We ran DFT-PBEsol on rhombohedral C3Hf2NZr2 (R3m, No. 160) and found that its volume per atom is 12.3 Å³ per atom.